Computed values

Q: What does unimolecular rate theory on ωB97M(2)//PBE0-D3(BJ) give for gaseous Si(CH3)3(OC(CH3)(CHC(CH3)(O))) (p = 10 Pa, p(N₂) = 100 Pa) (remark: the same calculation in ωB97M-V missed its lab check on main-group rates; faster routes may be missing)?
A: The log10 of the upper limit to the total single-step unimolecular decomposition rate in s⁻¹ at 100 °C is -29.2, the log10 of the upper limit to the total single-step unimolecular decomposition rate in s⁻¹ at 200 °C is -19.9, the log10 of the upper limit to the total single-step unimolecular decomposition rate in s⁻¹ at 300 °C is -13.2, the log10 of the upper limit to the total single-step unimolecular decomposition rate in s⁻¹ at 400 °C is -8.4 and the temperature giving an upper bound of 0.01 s⁻¹ on the total first-order rate constant for one-step unimolecular decomposition is 605 °C.

Task: estimate the unimolecular rate theory on ωB97M(2)//PBE0-D3(BJ) result for gaseous CH3CH2CH3 (10 Pa in 100 Pa of N2) (remark: the same calculation in ωB97M-V missed its lab check on main-group rates).
Answer: log10 of the upper limit to the total single-step unimolecular decomposition rate in s⁻¹ at 100 °C -33.3, log10 of the upper limit to the total single-step unimolecular decomposition rate in s⁻¹ at 200 °C -22.1, log10 of the upper limit to the total single-step unimolecular decomposition rate in s⁻¹ at 300 °C -14.9, log10 of the upper limit to the total single-step unimolecular decomposition rate in s⁻¹ at 400 °C -9.8 and temperature giving an upper bound of 0.01 s⁻¹ on the total first-order rate constant for one-step unimolecular decomposition 675 °C

Task: estimate the unimolecular rate theory on r2SCAN-D4//PBE0-D3(BJ) result for gaseous WBr5 (p = 10 Pa, p(N₂) = 100 Pa) (remark: the same calculation in ωB97M-V missed its lab check on main-group rates; spin-orbit coupling is treated only roughly).
Answer: log10 of the upper limit to the total single-step unimolecular decomposition rate in s⁻¹ at 100 °C -12.3, log10 of the upper limit to the total single-step unimolecular decomposition rate in s⁻¹ at 200 °C -6.3, log10 of the upper limit to the total single-step unimolecular decomposition rate in s⁻¹ at 300 °C -2.6, log10 of the upper limit to the total single-step unimolecular decomposition rate in s⁻¹ at 400 °C -0.2 and temperature giving an upper bound of 0.01 s⁻¹ on the total first-order rate constant for one-step unimolecular decomposition 320 °C

Q: What does unimolecular rate theory on ωB97M(2)//PBE0-D3(BJ) give for gaseous Rh(CH2CHCHCH2)Cp (p = 10 Pa, p(N₂) = 100 Pa) (remark: the same calculation in ωB97M-V missed its lab check on main-group rates; the fastest channel needs a change of spin, so may be far slower)?
A: The log10 of the upper limit to the total single-step unimolecular decomposition rate in s⁻¹ at 100 °C is -30.9, the log10 of the upper limit to the total single-step unimolecular decomposition rate in s⁻¹ at 200 °C is -20.0, the log10 of the upper limit to the total single-step unimolecular decomposition rate in s⁻¹ at 300 °C is -13.0, the log10 of the upper limit to the total single-step unimolecular decomposition rate in s⁻¹ at 400 °C is -8.1 and the temperature giving an upper bound of 0.01 s⁻¹ on the total first-order rate constant for one-step unimolecular decomposition is 585 °C.

Task: estimate the unimolecular rate theory on r2SCAN-D4//PBE0-D3(BJ) result for gaseous TiCpCl3 (p = 10 Pa, p(N₂) = 100 Pa) (remark: the same calculation in ωB97M-V missed its lab check on main-group rates).
Answer: log10 of the upper limit to the total single-step unimolecular decomposition rate in s⁻¹ at 100 °C -24.2, log10 of the upper limit to the total single-step unimolecular decomposition rate in s⁻¹ at 200 °C -15.0, log10 of the upper limit to the total single-step unimolecular decomposition rate in s⁻¹ at 300 °C -9.1, log10 of the upper limit to the total single-step unimolecular decomposition rate in s⁻¹ at 400 °C -4.9 and temperature giving an upper bound of 0.01 s⁻¹ on the total first-order rate constant for one-step unimolecular decomposition 495 °C

Q: What does unimolecular rate theory on PBE0-D3(BJ) give for gaseous CH3C(CH3)2CH3 (p = 10 Pa, p(N₂) = 100 Pa) (remark: the same calculation in ωB97M-V missed its lab check on main-group rates)?
A: The log10 of the upper limit to the total single-step unimolecular decomposition rate in s⁻¹ at 100 °C is -27.7, the log10 of the upper limit to the total single-step unimolecular decomposition rate in s⁻¹ at 200 °C is -17.5, the log10 of the upper limit to the total single-step unimolecular decomposition rate in s⁻¹ at 300 °C is -10.9, the log10 of the upper limit to the total single-step unimolecular decomposition rate in s⁻¹ at 400 °C is -6.2 and the temperature giving an upper bound of 0.01 s⁻¹ on the total first-order rate constant for one-step unimolecular decomposition is 525 °C.

Q: What does unimolecular rate theory on r2SCAN-D4//PBE0-D3(BJ) give for gaseous NbF4 (10 Pa in 100 Pa of N2) (remark: the same calculation in ωB97M-V missed its lab check on main-group rates; a ground state's spin is unsure)?
A: The log10 of the upper limit to the total single-step unimolecular decomposition rate in s⁻¹ at 100 °C is -61.7, the log10 of the upper limit to the total single-step unimolecular decomposition rate in s⁻¹ at 200 °C is -45.1, the log10 of the upper limit to the total single-step unimolecular decomposition rate in s⁻¹ at 300 °C is -34.4 and the log10 of the upper limit to the total single-step unimolecular decomposition rate in s⁻¹ at 400 °C is -26.9.

Task: estimate the unimolecular rate theory on PBE0-D3(BJ) result for gaseous CpH (p = 10 Pa, p(N₂) = 100 Pa) (remark: the same calculation in ωB97M-V missed its lab check on main-group rates; faster routes may be missing).
Answer: log10 of the upper limit to the total single-step unimolecular decomposition rate in s⁻¹ at 100 °C -29.1, log10 of the upper limit to the total single-step unimolecular decomposition rate in s⁻¹ at 200 °C -19.3, log10 of the upper limit to the total single-step unimolecular decomposition rate in s⁻¹ at 300 °C -12.9, log10 of the upper limit to the total single-step unimolecular decomposition rate in s⁻¹ at 400 °C -8.4 and temperature giving an upper bound of 0.01 s⁻¹ on the total first-order rate constant for one-step unimolecular decomposition 625 °C

Q: What does unimolecular rate theory on ωB97M(2)//PBE0-D3(BJ) give for gaseous cymene (10 Pa in 100 Pa of N2, cymene: p-cymene) (remark: the same calculation in ωB97M-V missed its lab check on main-group rates; faster routes may be missing)?
A: The log10 of the upper limit to the total single-step unimolecular decomposition rate in s⁻¹ at 100 °C is -26.9, the log10 of the upper limit to the total single-step unimolecular decomposition rate in s⁻¹ at 200 °C is -17.2, the log10 of the upper limit to the total single-step unimolecular decomposition rate in s⁻¹ at 300 °C is -10.8, the log10 of the upper limit to the total single-step unimolecular decomposition rate in s⁻¹ at 400 °C is -6.4 and the temperature giving an upper bound of 0.01 s⁻¹ on the total first-order rate constant for one-step unimolecular decomposition is 540 °C.

Task: estimate the unimolecular rate theory on ωB97M-V//PBE0-D3(BJ) result for gaseous SiH3OC(CF3)(CHC(CF3)(O)) (10 Pa in 100 Pa of N2) (remark: this method missed its lab check on main-group rates; faster routes may be missing).
Answer: log10 of the upper limit to the total single-step unimolecular decomposition rate in s⁻¹ at 100 °C -8.0, log10 of the upper limit to the total single-step unimolecular decomposition rate in s⁻¹ at 200 °C -3.0, log10 of the upper limit to the total single-step unimolecular decomposition rate in s⁻¹ at 300 °C 0.3, log10 of the upper limit to the total single-step unimolecular decomposition rate in s⁻¹ at 400 °C 2.6 and temperature giving an upper bound of 0.01 s⁻¹ on the total first-order rate constant for one-step unimolecular decomposition 225 °C

Task: estimate the unimolecular rate theory on ωB97M(2)//PBE0-D3(BJ) result for gaseous Hf(N(CH3)2)3Cp (p = 10 Pa, p(N₂) = 100 Pa) (remark: the same calculation in ωB97M-V missed its lab check on main-group rates).
Answer: log10 of the upper limit to the total single-step unimolecular decomposition rate in s⁻¹ at 100 °C -12.0, log10 of the upper limit to the total single-step unimolecular decomposition rate in s⁻¹ at 200 °C -5.5, log10 of the upper limit to the total single-step unimolecular decomposition rate in s⁻¹ at 300 °C -1.3, log10 of the upper limit to the total single-step unimolecular decomposition rate in s⁻¹ at 400 °C 1.6 and temperature giving an upper bound of 0.01 s⁻¹ on the total first-order rate constant for one-step unimolecular decomposition 280 °C

Task: estimate the unimolecular rate theory on r2SCAN-D4//PBE0-D3(BJ) result for gaseous cyclo[CH(CH(CH3)2)CH2CH2CH(CH3)CH2CH2] (p = 10 Pa, p(N₂) = 100 Pa) (remark: the same calculation in ωB97M-V missed its lab check on main-group rates; faster routes may be missing).
Answer: log10 of the upper limit to the total single-step unimolecular decomposition rate in s⁻¹ at 100 °C -20.5, log10 of the upper limit to the total single-step unimolecular decomposition rate in s⁻¹ at 200 °C -11.6, log10 of the upper limit to the total single-step unimolecular decomposition rate in s⁻¹ at 300 °C -5.8, log10 of the upper limit to the total single-step unimolecular decomposition rate in s⁻¹ at 400 °C -1.7 and temperature giving an upper bound of 0.01 s⁻¹ on the total first-order rate constant for one-step unimolecular decomposition 390 °C

Q: What does unimolecular rate theory on ωB97M-V//PBE0-D3(BJ) give for gaseous cyclo[CHCHCHCHCHCHCHCH] (10 Pa in 100 Pa of N2) (remark: this method missed its lab check on main-group rates; faster routes may be missing)?
A: The log10 of the upper limit to the total single-step unimolecular decomposition rate in s⁻¹ at 100 °C is -39.4, the log10 of the upper limit to the total single-step unimolecular decomposition rate in s⁻¹ at 200 °C is -27.3, the log10 of the upper limit to the total single-step unimolecular decomposition rate in s⁻¹ at 300 °C is -19.5 and the log10 of the upper limit to the total single-step unimolecular decomposition rate in s⁻¹ at 400 °C is -13.9.

Task: estimate the unimolecular rate theory on ωB97M-V//PBE0-D3(BJ) result for gaseous PtF4 (p = 10 Pa, p(N₂) = 100 Pa) (remark: this method missed its lab check on main-group rates; spin-orbit coupling is treated only roughly).
Answer: log10 of the upper limit to the total single-step unimolecular decomposition rate in s⁻¹ at 100 °C -21.7, log10 of the upper limit to the total single-step unimolecular decomposition rate in s⁻¹ at 200 °C -14.2, log10 of the upper limit to the total single-step unimolecular decomposition rate in s⁻¹ at 300 °C -9.5, log10 of the upper limit to the total single-step unimolecular decomposition rate in s⁻¹ at 400 °C -6.2 and temperature giving an upper bound of 0.01 s⁻¹ on the total first-order rate constant for one-step unimolecular decomposition 610 °C

Q: What does unimolecular rate theory on ωB97M(2)//PBE0-D3(BJ) give for gaseous CHICO (p = 10 Pa, p(N₂) = 100 Pa) (remark: the same calculation in ωB97M-V missed its lab check on main-group rates; faster routes may be missing)?
A: The log10 of the upper limit to the total single-step unimolecular decomposition rate in s⁻¹ at 100 °C is -19.0, the log10 of the upper limit to the total single-step unimolecular decomposition rate in s⁻¹ at 200 °C is -12.4, the log10 of the upper limit to the total single-step unimolecular decomposition rate in s⁻¹ at 300 °C is -8.2, the log10 of the upper limit to the total single-step unimolecular decomposition rate in s⁻¹ at 400 °C is -5.2 and the temperature giving an upper bound of 0.01 s⁻¹ on the total first-order rate constant for one-step unimolecular decomposition is 565 °C.

Q: What does unimolecular rate theory on ωB97M-V//PBE0-D3(BJ) give for gaseous AlI (10 Pa in 100 Pa of N2) (remark: this method missed its lab check on main-group rates)?
A: The log10 of the upper limit to the total single-step unimolecular decomposition rate in s⁻¹ at 100 °C is -42.3, the log10 of the upper limit to the total single-step unimolecular decomposition rate in s⁻¹ at 200 °C is -32.0, the log10 of the upper limit to the total single-step unimolecular decomposition rate in s⁻¹ at 300 °C is -25.2 and the log10 of the upper limit to the total single-step unimolecular decomposition rate in s⁻¹ at 400 °C is -20.5.

Task: estimate the unimolecular rate theory on r2SCAN-D4//PBE0-D3(BJ) result for gaseous ZrI4 (p = 10 Pa, p(N₂) = 100 Pa) (remark: the same calculation in ωB97M-V missed its lab check on main-group rates).
Answer: log10 of the upper limit to the total single-step unimolecular decomposition rate in s⁻¹ at 100 °C -28.6, log10 of the upper limit to the total single-step unimolecular decomposition rate in s⁻¹ at 200 °C -19.3, log10 of the upper limit to the total single-step unimolecular decomposition rate in s⁻¹ at 300 °C -13.5, log10 of the upper limit to the total single-step unimolecular decomposition rate in s⁻¹ at 400 °C -9.5 and temperature giving an upper bound of 0.01 s⁻¹ on the total first-order rate constant for one-step unimolecular decomposition 760 °C

Q: What does unimolecular rate theory on PBE0-D3(BJ) give for gaseous Ti(C6H6)2 (10 Pa in 100 Pa of N2) (remark: the same calculation in ωB97M-V missed its lab check on main-group rates; the fastest channel needs a change of spin, so may be far slower; a ground state's spin is unsure)?
A: The log10 of the upper limit to the total single-step unimolecular decomposition rate in s⁻¹ at 100 °C is -22.1, the log10 of the upper limit to the total single-step unimolecular decomposition rate in s⁻¹ at 200 °C is -13.1, the log10 of the upper limit to the total single-step unimolecular decomposition rate in s⁻¹ at 300 °C is -7.3, the log10 of the upper limit to the total single-step unimolecular decomposition rate in s⁻¹ at 400 °C is -3.2 and the temperature giving an upper bound of 0.01 s⁻¹ on the total first-order rate constant for one-step unimolecular decomposition is 435 °C.

Task: estimate the unimolecular rate theory on r2SCAN-D4//PBE0-D3(BJ) result for gaseous MoCl4 (p = 10 Pa, p(N₂) = 100 Pa) (remark: the same calculation in ωB97M-V missed its lab check on main-group rates).
Answer: log10 of the upper limit to the total single-step unimolecular decomposition rate in s⁻¹ at 100 °C -32.8, log10 of the upper limit to the total single-step unimolecular decomposition rate in s⁻¹ at 200 °C -22.6, log10 of the upper limit to the total single-step unimolecular decomposition rate in s⁻¹ at 300 °C -16.1 and log10 of the upper limit to the total single-step unimolecular decomposition rate in s⁻¹ at 400 °C -11.7

Q: What does unimolecular rate theory on ωB97M-V//PBE0-D3(BJ) give for gaseous [CH3][N]1[SiH]2[N]([CH3])[C]12[CH3] (p = 10 Pa, p(N₂) = 100 Pa) (remark: this method missed its lab check on main-group rates; faster routes may be missing)?
A: The log10 of the upper limit to the total single-step unimolecular decomposition rate in s⁻¹ at 100 °C is -21.7, the log10 of the upper limit to the total single-step unimolecular decomposition rate in s⁻¹ at 200 °C is -13.1, the log10 of the upper limit to the total single-step unimolecular decomposition rate in s⁻¹ at 300 °C is -7.6, the log10 of the upper limit to the total single-step unimolecular decomposition rate in s⁻¹ at 400 °C is -3.7 and the temperature giving an upper bound of 0.01 s⁻¹ on the total first-order rate constant for one-step unimolecular decomposition is 455 °C.

Task: estimate the unimolecular rate theory on r2SCAN-D4//PBE0-D3(BJ) result for gaseous Mo(PhMe)2 (p = 10 Pa, p(N₂) = 100 Pa) (remark: the same calculation in ωB97M-V missed its lab check on main-group rates).
Answer: log10 of the upper limit to the total single-step unimolecular decomposition rate in s⁻¹ at 100 °C -28.7, log10 of the upper limit to the total single-step unimolecular decomposition rate in s⁻¹ at 200 °C -18.2, log10 of the upper limit to the total single-step unimolecular decomposition rate in s⁻¹ at 300 °C -11.5, log10 of the upper limit to the total single-step unimolecular decomposition rate in s⁻¹ at 400 °C -6.8 and temperature giving an upper bound of 0.01 s⁻¹ on the total first-order rate constant for one-step unimolecular decomposition 545 °C

Task: estimate the unimolecular rate theory on r2SCAN-D4//PBE0-D3(BJ) result for gaseous MoOF2 (p = 10 Pa, p(N₂) = 100 Pa) (remark: the same calculation in ωB97M-V missed its lab check on main-group rates).
Answer: log10 of the upper limit to the total single-step unimolecular decomposition rate in s⁻¹ at 100 °C -61.6, log10 of the upper limit to the total single-step unimolecular decomposition rate in s⁻¹ at 200 °C -45.8, log10 of the upper limit to the total single-step unimolecular decomposition rate in s⁻¹ at 300 °C -35.6 and log10 of the upper limit to the total single-step unimolecular decomposition rate in s⁻¹ at 400 °C -28.5

Q: What does unimolecular rate theory on PBE0-D3(BJ) give for gaseous NbF5 (p = 10 Pa, p(N₂) = 100 Pa) (remark: the same calculation in ωB97M-V missed its lab check on main-group rates; faster routes may be missing)?
A: The log10 of the upper limit to the total single-step unimolecular decomposition rate in s⁻¹ at 100 °C is -52.6, the log10 of the upper limit to the total single-step unimolecular decomposition rate in s⁻¹ at 200 °C is -37.7, the log10 of the upper limit to the total single-step unimolecular decomposition rate in s⁻¹ at 300 °C is -28.0 and the log10 of the upper limit to the total single-step unimolecular decomposition rate in s⁻¹ at 400 °C is -21.2.

Task: estimate the unimolecular rate theory on ωB97M(2)//PBE0-D3(BJ) result for gaseous Ir(acac)(CO)2 (10 Pa in 100 Pa of N2, acac: acetylacetonate) (remark: the same calculation in ωB97M-V missed its lab check on main-group rates).
Answer: log10 of the upper limit to the total single-step unimolecular decomposition rate in s⁻¹ at 100 °C -22.4, log10 of the upper limit to the total single-step unimolecular decomposition rate in s⁻¹ at 200 °C -13.7, log10 of the upper limit to the total single-step unimolecular decomposition rate in s⁻¹ at 300 °C -8.1, log10 of the upper limit to the total single-step unimolecular decomposition rate in s⁻¹ at 400 °C -4.2 and temperature giving an upper bound of 0.01 s⁻¹ on the total first-order rate constant for one-step unimolecular decomposition 475 °C

Q: What does unimolecular rate theory on PBE0-D3(BJ) give for gaseous CF4 (p = 10 Pa, p(N₂) = 100 Pa) (remark: the same calculation in ωB97M-V missed its lab check on main-group rates)?
A: The log10 of the upper limit to the total single-step unimolecular decomposition rate in s⁻¹ at 100 °C is -57.0, the log10 of the upper limit to the total single-step unimolecular decomposition rate in s⁻¹ at 200 °C is -41.7, the log10 of the upper limit to the total single-step unimolecular decomposition rate in s⁻¹ at 300 °C is -31.9 and the log10 of the upper limit to the total single-step unimolecular decomposition rate in s⁻¹ at 400 °C is -25.0.

Q: What does unimolecular rate theory on r2SCAN-D4//PBE0-D3(BJ) give for gaseous cyclo[C(CCH)CHCHCHCHCH] (p = 10 Pa, p(N₂) = 100 Pa) (remark: the same calculation in ωB97M-V missed its lab check on main-group rates; faster routes may be missing)?
A: The log10 of the upper limit to the total single-step unimolecular decomposition rate in s⁻¹ at 100 °C is -45.5, the log10 of the upper limit to the total single-step unimolecular decomposition rate in s⁻¹ at 200 °C is -32.2, the log10 of the upper limit to the total single-step unimolecular decomposition rate in s⁻¹ at 300 °C is -23.5 and the log10 of the upper limit to the total single-step unimolecular decomposition rate in s⁻¹ at 400 °C is -17.4.

Q: What does unimolecular rate theory on CCSD(T)//PBE0-D3(BJ) give for gaseous WOCl2 (p = 10 Pa, p(N₂) = 100 Pa) (remark: the same calculation in ωB97M-V missed its lab check on main-group rates; a ground state's spin is unsure)?
A: The log10 of the upper limit to the total single-step unimolecular decomposition rate in s⁻¹ at 100 °C is -47.3, the log10 of the upper limit to the total single-step unimolecular decomposition rate in s⁻¹ at 200 °C is -34.6, the log10 of the upper limit to the total single-step unimolecular decomposition rate in s⁻¹ at 300 °C is -26.4 and the log10 of the upper limit to the total single-step unimolecular decomposition rate in s⁻¹ at 400 °C is -20.7.

Task: estimate the unimolecular rate theory on ωB97M(2)//PBE0-D3(BJ) result for gaseous Ir(EtCp)(CO)2 (10 Pa in 100 Pa of N2) (remark: the same calculation in ωB97M-V missed its lab check on main-group rates; the fastest channel needs a change of spin, so may be far slower; a ground state's spin is unsure).
Answer: log10 of the upper limit to the total single-step unimolecular decomposition rate in s⁻¹ at 100 °C -22.4, log10 of the upper limit to the total single-step unimolecular decomposition rate in s⁻¹ at 200 °C -13.7, log10 of the upper limit to the total single-step unimolecular decomposition rate in s⁻¹ at 300 °C -8.0, log10 of the upper limit to the total single-step unimolecular decomposition rate in s⁻¹ at 400 °C -4.0 and temperature giving an upper bound of 0.01 s⁻¹ on the total first-order rate constant for one-step unimolecular decomposition 465 °C